compound	system	method	remark	band position (harmonic approximation) [cm^-1]
AlN(101̄0) passivated with one NH₂ group on every outermost Al and one H atom on every outermost N	band of the wag of NH2 bonded to Al (mixed with the rock of NH2 bonded to Al; the higher in wavenumber of 2 such; one mode per cell) at the reacting site after the step N-H* + HfCl4 → N-HfCl3* + HCl, 0.9 nm² per periodic cell	rev-vdW-DF2	the product may have lower forms	661